Simulation summary

a-InGaZnO4 model prepared by cooling at 3 K/ps, O atom (bonded to 2 In and 2 Zn at 2.04 to 2.22 Å), defect-free quenched configuration #3
functional: LAK on r2SCAN geometries
remark: such values missed their lab check; a learned potential made the glass; the sign means little, as η is near 1
¹⁷O QCC (C_Q): 1.61 MHz

(101) face of alpha-cristobalite SiO2 carrying 4.9 hydroxyls per square nanometre as single silanols, C atom (in C12H15HfS; bonded to H, 2 C and Hf; one of 8 alike) of the adsorbed product of the step O-Hf(MeCp)2(OMe)* + H2S → O-Hf(MeCp)2(SH)* + MeOH (earlier: Hf(MeCp)2Me(OMe) binds at O-H and loses Me as CH4), coverage = 0.61/nm2
functional: r2SCAN ΔSCF on r2SCAN+rVV10 geometries
remark: its lab check passed, but had no case like this; the product may have lower forms
C 1s core-level binding energy (CLBE, from the surface's pre-adsorption vacuum level, aligned to one measured peak): 290.19 eV